## beta-Si3N4 in P63/m, interstitial Pt, charge -1, spin 1/2, about C3h symmetry, nucleus: N with 3 Si at 1.73 to 1.74 Å, 5.42 Å from the atom with the most spin, mean of 6 alike
r²SCAN on HSE06 geometries results
remark: this charge is never the stable one
¹⁴N nuclear quadrupole coupling constant: -2.35 MHz
∫(ρ↑ − ρ↓) dV over the atom's Voronoi cell: 0.003 electrons